First-principles data

When Cs2Au2HfSe4 (space group C222, no. 21) is calculated with r²SCAN, the D_calc is 6.841 g/cm3, the mean nearest-neighbor separation is 2.821 Å, the unit-cell edge length a is 6.219 Å, the lattice parameter b is 14.51 Å, the unit cell dimension c is 6.209 Å and the average distance from the Au site to its 4 nearest neighbors is 2.663 Å.
When PbHgSe2 (space group P4/mmm, no. 123) is calculated with r²SCAN, the D_calc is 8.842 g/cm3, the mean nearest-neighbor separation is 2.974 Å, the unit-cell edge length a is 4.226 Å, the unit cell dimension c is 5.948 Å and the average distance from the Hg site to its 6 nearest neighbors is 2.984 Å.
When CuZnInO3 (space group P3m1) is calculated with r2SCAN+D3(BJ), the D_calc is 7.245 g/cm3, the mean nearest-neighbor separation is 2.148 Å, the unit-cell edge length a is 3.191 Å, the unit cell dimension c is 7.582 Å and the average distance from the In site to its 6 nearest neighbors is 2.197 Å.
When Rb3OsS4 (space group I4/mmm) is calculated with GGA-PBEsol, the D_calc is 4.233 g/cm3, the mean nearest-neighbor separation is 2.656 Å, the unit-cell edge length a is 7.818 Å, the unit cell dimension c is 7.379 Å and the S-site bond distance averaged over the first neighbor shell is 2.249 Å.
We ran r²SCAN on AlCo3 (space group R-3m, no. 166) and found that its D_calc is 7.475 g/cm3, its mean nearest-neighbor separation is 2.499 Å, its unit-cell edge length a is 5.015 Å, its unit cell dimension c is 18.70 Å and its average distance from the Al site to its 12 nearest neighbors is 2.522 Å.
Experimentally, ZrS2 (hexagonal, P-3m1) has a density of 3.87 g/cm³. When zirconium(IV) sulfide (space group Pca21, no. 29) is calculated with GGA-PBEsol, the D_calc is 4.422 g/cm3, the mean nearest-neighbor separation is 2.515 Å, the unit-cell edge length a is 6.377 Å, the lattice parameter b is 6.014 Å, the unit cell dimension c is 6.084 Å and the S-site bond distance averaged over the first neighbor shell is 2.605 Å.
We ran GGA-PBEsol on Fe2Pt (space group P-3m1, no. 164) and found that its D_calc is 13.19 g/cm3, its mean nearest-neighbor separation is 2.518 Å, its unit-cell edge length a is 4.172 Å, its unit cell dimension c is 5.126 Å and its average distance from the Pt site to its 14 nearest neighbors is 2.730 Å.
We ran r²SCAN on PdNi3Ge2 (space group P4mm) and found that its D_calc is 9.195 g/cm3, its mean nearest-neighbor separation is 2.358 Å, its unit-cell edge length a is 3.556 Å, its unit cell dimension c is 6.108 Å and its average distance from the Pd site to its 13 nearest neighbors is 2.799 Å.
We ran GGA-PBEsol on Sr2TiPt4Ga3 (space group P-4m2) and found that its D_calc is 10.47 g/cm3, its mean nearest-neighbor separation is 2.686 Å, its unit-cell edge length a is 4.164 Å, its unit cell dimension c is 11.10 Å and its average distance from the Ti site to its 8 nearest neighbors is 2.764 Å.
When MgGeN2 (Pna21) is measured, the density is 4.41 g/cm³ (X-ray density, X-ray powder diffraction). When magnesium germanium nitride (space group R-3m, no. 166) is calculated with r²SCAN, the D_calc is 3.747 g/cm3, the mean nearest-neighbor separation is 1.822 Å, the unit-cell edge length a is 3.412 Å, the unit cell dimension c is 16.48 Å and the average distance from the Mg site to its 6 nearest neighbors is 2.239 Å.
We ran r2SCAN+rVV10 on Ga2B4N5Sb (space group P3m1, no. 156) and found that its D_calc is 4.722 g/cm3, its mean nearest-neighbor separation is 1.808 Å, its unit-cell edge length a is 2.697 Å, its unit cell dimension c is 20.90 Å and its average distance from the Sb site to its 3 nearest neighbors is 2.212 Å.
We ran r2SCAN+D3(BJ) on Pb2TeSe6 (space group P-31m, no. 162) and found that its D_calc is 7.266 g/cm3, its mean nearest-neighbor separation is 2.887 Å and its average distance from the Pb site to its 6 nearest neighbors is 2.910 Å.
When Bi2SbGaS6 (space group R3m, no. 160) is calculated with r2SCAN+D3(BJ), the D_calc is 5.615 g/cm3, the mean nearest-neighbor separation is 2.661 Å, the unit-cell edge length a is 3.856 Å, the unit cell dimension c is 55.23 Å and the S-site bond distance averaged over the first neighbor shell is 2.741 Å.
When Ni4Ga3Ge (space group R3) is calculated with GGA-PBEsol, the D_calc is 8.791 g/cm3, the mean nearest-neighbor separation is 2.383 Å, the unit-cell edge length a is 6.542 Å, the unit cell dimension c is 7.897 Å and the average distance from the Ni site to its 13 nearest neighbors is 2.634 Å.
We ran r²SCAN on Hf6RhPb2 (space group P-62m, no. 189) and found that its D_calc is 13.61 g/cm3, its mean nearest-neighbor separation is 2.854 Å, its unit-cell edge length a is 8.009 Å, its unit cell dimension c is 3.489 Å and its average distance from the Pb site to its 9 nearest neighbors is 3.042 Å.
We ran r²SCAN on RbMgInTe2 (space group Cmme, no. 67) and found that its D_calc is 3.854 g/cm3, its mean nearest-neighbor separation is 3.053 Å, its unit-cell edge length a is 6.109 Å, its lattice parameter b is 15.98 Å, its unit cell dimension c is 8.472 Å and its average distance from the In site to its 2 nearest neighbors is 3.054 Å.
We ran GGA-PBEsol on TaZr2C2 (space group P63/mmc, no. 194) and found that its D_calc is 8.895 g/cm3, its mean nearest-neighbor separation is 2.227 Å, its unit-cell edge length a is 3.225 Å, its unit cell dimension c is 16.06 Å and its average distance from the Zr site to its 3 nearest neighbors is 2.219 Å.
We ran r²SCAN on Hf3Ir2PdGaAl2 (space group Amm2, no. 38) and found that its D_calc is 12.55 g/cm3, its mean nearest-neighbor separation is 2.650 Å, its unit-cell edge length a is 3.337 Å, its lattice parameter b is 12.51 Å, its unit cell dimension c is 7.293 Å and its average distance from the Hf site to its 13 nearest neighbors is 2.983 Å.
We ran GGA-PBEsol on Pd6Au5Cd (space group P2/m, no. 10) and found that its D_calc is 15.18 g/cm3, its mean nearest-neighbor separation is 2.792 Å, its unit-cell edge length a is 4.804 Å, its lattice parameter b is 5.730 Å, its unit cell dimension c is 6.904 Å and its interaxial angle β in the conventional cell is 92.47 deg.
When Sr4ZnO5 (space group I4, no. 79) is calculated with HSE, the D_calc is 5.168 g/cm3, the mean nearest-neighbor separation is 2.323 Å, the unit-cell edge length a is 7.848 Å, the unit cell dimension c is 5.173 Å and the average distance from the Sr site to its 6 nearest neighbors is 2.551 Å.
When Ga6P2BiSb3 (space group P3m1, no. 156) is calculated with r²SCAN, the D_calc is 5.532 g/cm3, the mean nearest-neighbor separation is 2.528 Å, the unit-cell edge length a is 4.193 Å, the unit cell dimension c is 20.79 Å and the average distance from the Bi site to its 4 nearest neighbors is 2.672 Å.
When NbAu2Co (space group P4/mmm, no. 123) is calculated with GGA-PBEsol, the D_calc is 14.65 g/cm3, the mean nearest-neighbor separation is 2.679 Å, the unit-cell edge length a is 3.789 Å, the unit cell dimension c is 4.308 Å and the average distance from the Au site to its 12 nearest neighbors is 2.805 Å.
We ran GGA-PBEsol on Hg2Sn2AsSb3 (space group Fmm2, no. 42) and found that its D_calc is 6.834 g/cm3 and its mean nearest-neighbor separation is 2.695 Å.
When IrNi3Ge2Si2 (space group Amm2) is calculated with r²SCAN, the D_calc is 9.244 g/cm3, the mean nearest-neighbor separation is 2.359 Å, the unit-cell edge length a is 3.392 Å, the lattice parameter b is 6.284 Å, the unit cell dimension c is 9.603 Å and the average distance from the Ir site to its 6 nearest neighbors is 2.482 Å.
We ran r²SCAN on MnNi4Ge6 (space group I-42m, no. 121) and found that its D_calc is 7.307 g/cm3, its mean nearest-neighbor separation is 2.352 Å, its unit-cell edge length a is 6.225 Å, its unit cell dimension c is 8.509 Å and its average distance from the Ni site to its 9 nearest neighbors is 2.498 Å.
We ran r²SCAN on Cd5Mg2Se7 (space group R3m, no. 160) and found that its D_calc is 4.908 g/cm3, its mean nearest-neighbor separation is 2.619 Å, its unit-cell edge length a is 4.302 Å, its unit cell dimension c is 73.68 Å and its average distance from the Mg site to its 4 nearest neighbors is 2.591 Å.
When Hg6S2Se3Te (space group Pm, no. 6) is calculated with r²SCAN, the D_calc is 7.684 g/cm3, the mean nearest-neighbor separation is 2.633 Å, the unit-cell edge length a is 7.559 Å, the lattice parameter b is 4.366 Å, the unit cell dimension c is 10.69 Å and the interaxial angle β in the conventional cell is 90.13 deg.
When NaAgBaCrV2O8 (space group P3m1) is calculated with r²SCAN, the D_calc is 4.847 g/cm3, the mean nearest-neighbor separation is 1.904 Å, the unit-cell edge length a is 5.577 Å, the unit cell dimension c is 6.997 Å and the average distance from the Cr site to its 6 nearest neighbors is 2.010 Å.
When SrLaCu2Al12 (space group I4/mmm) is calculated with r²SCAN, the D_calc is 3.632 g/cm3, the mean nearest-neighbor separation is 2.644 Å, the unit-cell edge length a is 6.135 Å, the unit cell dimension c is 16.46 Å and the average distance from the Al site to its 5 nearest neighbors is 2.614 Å.
When C3H7NO2Se (space group P212121, no. 19) is calculated with r2SCAN+D3(BJ), the D_calc is 2.080 g/cm3, the mean nearest-neighbor separation is 1.165 Å, the unit-cell edge length a is 5.403 Å, the lattice parameter b is 8.251 Å, the unit cell dimension c is 12.04 Å and the Se-site bond distance averaged over the first neighbor shell is 1.484 Å.
When Ti4Pd4Cu4Ga2AlIn (space group I-42m, no. 121) is calculated with r²SCAN, the D_calc is 8.195 g/cm3, the mean nearest-neighbor separation is 2.616 Å, the unit-cell edge length a is 6.181 Å, the unit cell dimension c is 12.23 Å and the Ti-site bond distance averaged over the first neighbor shell is 2.781 Å.
We ran r²SCAN on La2PdPtAu2Al4 (space group Amm2, no. 38) and found that its D_calc is 8.792 g/cm3, its mean nearest-neighbor separation is 2.688 Å, its unit-cell edge length a is 6.040 Å, its lattice parameter b is 6.060 Å, its unit cell dimension c is 11.16 Å and its average distance from the La site to its 16 nearest neighbors is 3.422 Å.